r2SCAN with HSE06 band edges predicts that a Ge self-interstitial (Ge_i) in pseudowollastonite-type barium germanate (in the growth that favours it most) (remark: further charges may be stable) has a defect formation energy at the valence band maximum (q = -2) of 12.41 eV, a defect formation energy at the valence band maximum (q = -3) of 17.11 eV and a defect formation energy at the valence band maximum (q = -4) of 22.77 eV. HSE predicts that SrNiSe2O8(0001) [R-3, no. 148] (half a layer of Sr termination above O, from the bulk band edges) has a VBM depth below vacuum of 6.75 eV. r2SCAN+rVV10 with HSE06 band edges gives C vacancy in C8H6Cl2O4 [Pnma] (site 8d at 0.01 0.59 0.71, in equilibrium with the phases into which the crystal would decompose) an energy of defect formation with the Fermi level at the gap centre of -0.02 eV. r2SCAN+rVV10 gives ordered CdSe0.5S0.5(001) [I-42d, no. 122] (half a layer of Cd termination above SeS) a tensile surface stress τ averaged over in-plane directions of 0.0 N/m.